We ran DFT (r2SCAN) on the (0001) facet of D019 MoIr<sub>3</sub> (remark: on (0001), with the saddle 0.10 eV below the gas) and found that its H<sub>2</sub>O dissociation barrier starting from the gas-phase molecule at the r2SCAN level is 0.00 eV.